First-principles data

Q: What does r²SCAN on HSE06 geometries give for the bismuth–vacancy pair (E center) in Ge (at the measured lattice, charge -2, spin 1/2, about Cs symmetry, nucleus: Ge with 4 Ge at 2.46 to 2.52 Å, 2.52 Å from the atom with the most spin, mean of 2 alike) (remark: probably depends on the cell's size; sensitive to the k-mesh; the isotropic part lacks core polarization)?
A: The ⁷³Ge isotropic HF parameter a is -17.0 MHz and the ⁷³Ge axial hyperfine parameter b (defined by A∥ = a + 2b) is -2.87 MHz.